Within DFT-LDA, trigonal aluminum sulfide (Al2S3) (No. 164) is found to have an elastic constant C33 of 42.51 GPa, an elastic constant C44 of 7.26 GPa and a Poisson's ratio (Voigt–Reuss–Hill average) of 0.271.

Within PBE+U+D3(BJ), Cu2InScO4 (P-3m1) is found to have an elastic constant C33 of 332.9 GPa, an elastic constant C44 of 12.72 GPa, a Poisson's ratio (Voigt–Reuss–Hill average) of 0.370, an isotropic aggregate VP of 5.714 km s⁻¹, a polycrystalline transverse sound velocity of 2.595 km s⁻¹ and a Debye temperature from elastic constants of 366.6 K.